First-principles data

formula & symmetry & case & theory & remark & result \\
\hline
Ta₅Os & Cmmm & - & MACE-MPA-0 (machine-learned potential) & - & GH 82.76 GPa; E_VRH 224.9 GPa; Hill-averaged Poisson ratio 0.359; longitudinal wave speed cL in a polycrystal 4.642 km/s; speed of sound (shear waves, polycrystal) 2.178 km/s; Debye temperature from elastic constants 281.8 K \\
Mn₂Cr₃GaS₈ & R3̄m & - & r2SCAN & not the ground state & GH 37.00 GPa; E_VRH 97.57 GPa; elastic modulus C11 145.6 GPa; elastic modulus C12 64.71 GPa; elastic modulus C13 57.64 GPa; elastic modulus C33 155.1 GPa \\
F & P2₁/c & - & rev-vdW-DF2 & - & GH 2.30 GPa; E_VRH 6.08 GPa; Hill-averaged Poisson ratio 0.320 \\
La₄IrSeS₂ & P2/m & - & PET-OMAD-S (machine-learned potential) & - & GH 15.82 GPa; E_VRH 44.60 GPa; Hill-averaged Poisson ratio 0.410; longitudinal wave speed cL in a polycrystal 3.799 km/s; speed of sound (shear waves, polycrystal) 1.486 km/s; Debye temperature from elastic constants 169.7 K \\
LaCdPS & R3̄m & using the LaZnPS cell parameters & PET-MAD-S 1.6 (machine-learned potential) & - & GH 26.29 GPa; E_VRH 70.55 GPa; elastic modulus C11 113.1 GPa; elastic modulus C12 67.72 GPa; elastic modulus C13 55.30 GPa; elastic modulus C33 92.48 GPa \\
RbKNaAs & P63mc & - & SevenNet-l3i5 (machine-learned potential) & - & GH 7.80 GPa; E_VRH 19.76 GPa; elastic modulus C11 27.43 GPa; elastic modulus C12 12.09 GPa; elastic modulus C13 8.79 GPa; elastic modulus C33 17.26 GPa \\
Nb₂Ga₃ & P1̄ & - & PET-MAD-S 1.6 (machine-learned potential) & - & GH 75.13 GPa; E_VRH 188.6 GPa; Hill-averaged Poisson ratio 0.255; longitudinal wave speed cL in a polycrystal 5.364 km/s; speed of sound (shear waves, polycrystal) 3.077 km/s; Debye temperature from elastic constants 399.5 K \\
Li₅AgCu & Imm2 & - & MACE-MPA-0 (machine-learned potential) & - & GH 10.08 GPa; E_VRH 26.79 GPa; Hill-averaged Poisson ratio 0.329; longitudinal wave speed cL in a polycrystal 3.623 km/s; speed of sound (shear waves, polycrystal) 1.828 km/s; Debye temperature from elastic constants 241.1 K \\
YScCSe & P6₃mc & - & PET-OMAD-S (machine-learned potential) & - & GH 74.17 GPa; E_VRH 180.7 GPa; elastic modulus C11 193.6 GPa; elastic modulus C12 56.38 GPa; elastic modulus C13 62.83 GPa; elastic modulus C33 213.1 GPa \\
HfRh₅ & Cmmm & - & MACE-MPA-0 (machine-learned potential) & - & GH 110.7 GPa; E_VRH 285.4 GPa; Hill-averaged Poisson ratio 0.289; longitudinal wave speed cL in a polycrystal 5.392 km/s; speed of sound (shear waves, polycrystal) 2.936 km/s; Debye temperature from elastic constants 395.9 K \\
Ag₅Cu₃ & P2/m & - & MACE-MPA-0 (machine-learned potential) & - & GH 26.81 GPa; E_VRH 73.41 GPa; Hill-averaged Poisson ratio 0.369; longitudinal wave speed cL in a polycrystal 3.674 km/s; speed of sound (shear waves, polycrystal) 1.675 km/s; Debye temperature from elastic constants 223.7 K \\
AlInSi₂Te₆ & P312 & - & MACE-MPA-0+D3(BJ) (machine-learned potential) & - & GH 16.26 GPa; E_VRH 42.11 GPa; elastic modulus C11 81.76 GPa; elastic modulus C12 31.43 GPa; elastic modulus C13 13.46 GPa; elastic modulus C33 46.13 GPa \\